DFT results

ZnAlSbTe (space group R3m) (gap: HSE06, wavelength: 589, thickness: 500) was studied in r2SCAN with spin-orbit coupling, by independent particles and with the shift to HSE06's gap, where its spread in the absorption edge across light polarizations with SOC equals 0.37 eV, its optical absorption coefficient at 589 nm including spin-orbit coupling equals 0.73 per μm, its maximum theoretical photovoltaic efficiency of a 500 nm thick absorber layer including spin-orbit coupling equals 17.2 % and its independent-particle electronic dielectric constant ε∞ with SOC equals 8.57.

Y₂Te₃ (space group Fddd, no. 70) (gap: HSE06, wavelength: 589, thickness: 500) was studied in r2SCAN with spin-orbit coupling, by independent particles and with the shift to HSE06's gap, where its spread in the absorption edge across light polarizations with SOC equals 0.21 eV, its maximum theoretical photovoltaic efficiency of a 500 nm thick absorber layer including spin-orbit coupling equals 10.1 % and its independent-particle electronic dielectric constant ε∞ with SOC equals 8.20.

Within r2SCAN with spin-orbit coupling, by independent particles and with the shift to HSE06's gap, AlInS₂ (space group P3m1, no. 156) (gap: HSE06, wavelength: 589, thickness: 500) is found to have a spread in the absorption edge across light polarizations with SOC of 0.46 eV, a maximum theoretical photovoltaic efficiency of a 500 nm thick absorber layer including spin-orbit coupling of 22.0 % and an independent-particle electronic dielectric constant ε∞ with SOC of 6.87.